DFT results

Q: What does r²SCAN+U give for the BaCaCrF7(001) surface in P2/c (top layer 3 F, then Ba, from the bulk band edges)?
A: The ionization potential (IP) is 6.13 eV.

Task: estimate the r2SCAN result for the ordered Ba0.5Ca0.5CO3(10-10) surface in P321 (top layer O, then O and Ca, from the bulk band edges).
Answer: ionization potential (IP) 6.55 eV

Q: What does r²SCAN+U give for the BaCo3O6(10-1) surface in C2/m (top layer 3 O, then BaCo3, from the bulk band edges)?
A: The ionization potential (IP) is 5.49 eV.

Q: What does HSE06 give for the CaZr(AsO4)2(100) surface in I-4m2 (top layer O, then O and CaZrAs2O4, from the bulk band edges)?
A: The ionization potential (IP) is 9.05 eV.